Computed values

Formula & System & Functional & Remark & Result \\
\hline
α-cristobalite SiO2(101) with 4.9 single silanols per nm² & reaction OH* + NH3 → NH2* + H2O (surface group's replacement), 1.63 nm² cell & transition-state theory on HSE06-D3(BJ)//r²SCAN+rVV10 with a CCSD(T) cluster correction & not checked against measurements; a higher saddle may lie on the way & log10 of the rate of crossing the barrier in s⁻¹ (from the gas at 1 Torr, per free site, 100 °C) -15.3; log10 of the rate of crossing the barrier in s⁻¹ (from the gas at 1 Torr, per free site, 200 °C) -11.8; log10 of the rate of crossing the barrier in s⁻¹ (from the gas at 1 Torr, per free site, 300 °C) -9.5; log10 of the rate of crossing the barrier in s⁻¹ (from the gas at 1 Torr, per free site, 400 °C) -7.8; log10 of the rate constant of crossing the barrier in s⁻¹ (from the adsorbed state, 100 °C) -14.1; log10 of the rate constant of crossing the barrier in s⁻¹ (from the adsorbed state, 200 °C) -8.8 \\
H-covered Si(111) & reaction GaCH3(g) + H* → GaH(CH3)* (insertion in a surface bond) at a surface Si atom, 1.15 nm² cell & transition-state theory on RPBE//r²SCAN+rVV10 & not checked against measurements & log10 of the rate of crossing the barrier in s⁻¹ (from the gas at 1 Torr, per free site, 400 °C) -4.4; log10 of the rate of crossing the barrier in s⁻¹ (from the gas at 1 Torr, per free site, 600 °C) -2.9; log10 of the rate of crossing the barrier in s⁻¹ (from the gas at 1 Torr, per free site, 800 °C) -1.9; log10 of the rate of crossing the barrier in s⁻¹ (from the gas at 1 Torr, per free site, 1000 °C) -1.2 \\